Computed values

Ag2Ca3Ga (No. 123) by MACE-MPA-0 (machine-learned potential) -> lowest optical phonon at the zone centre (negative if imaginary) 58.22 cm⁻¹
CCsFO3Sr (No. 187) by GGA-PBEsol -> lowest optical phonon at the zone centre (negative if imaginary) 88.11 cm⁻¹, mean electronic relative permittivity 2.606, long-wavelength refractive index (mean over directions) 1.614, birefringence (extraordinary less ordinary index) -0.109
F2OSn2 (No. 12) by r2SCAN+rVV10 -> lowest optical phonon at the zone centre (negative if imaginary) 44.26 cm⁻¹
MoS3SeTi (No. 156), +1.5% uniaxial strain along [11-20] by rVV10 -> lowest optical phonon at the zone centre (negative if imaginary) 25.77 cm⁻¹
Ag2AlCu (No. 139), on the lattice of CuAg2In by GGA-PBEsol -> lowest optical phonon at the zone centre (negative if imaginary) 51.44 cm⁻¹
Li5VO5 (C2/m) by CAM-B3LYP -> lowest optical phonon at the zone centre (negative if imaginary) -489.1 cm⁻¹
AlSiTe3 (No. 12), +1% biaxial strain in the (001) plane by rVV10 -> lowest optical phonon at the zone centre (negative if imaginary) 58.71 cm⁻¹
AsBaGaRh2 (No. 107), -0.5% biaxial strain in the (100) plane by SevenNet-0 (machine-learned potential) -> lowest optical phonon at the zone centre (negative if imaginary) 60.49 cm⁻¹